TlSe-type In₀.₅Ga₀.₅Se (-4.5% biaxial (100) strain at constant perpendicular cell length) was studied in r2SCAN meta-GGA, where its strain energy equals 32.00 meV atom⁻¹ and its average in-plane stress (tensile positive) equals -4.729 GPa.
Within PET-OMat-S (machine-learned potential), tetragonal La₂CoO₄ (space group I4/mmm, no. 139) (under uniaxial strain of +1% in the [100] direction) is found to have a strain energy of 0.618 meV atom⁻¹ and a uniaxial stress (tension positive) of 1.393 GPa.
Within DFT (PBEsol), orthorhombic InGaAlSb₃ (space group Imm2, no. 44) ((100)-plane biaxial strain: -2%) is found to have a strain energy of 7.764 meV atom⁻¹ and an average in-plane stress (tensile positive) of -2.049 GPa.
Within DFT (PBE), a sheet of SnSe2 (-1.5% biaxial strain in its plane) is found to have a strain energy of 4.807 meV atom⁻¹ and an average in-plane stress σ2D (+ tensile, − compressive) of -1.207 N/m.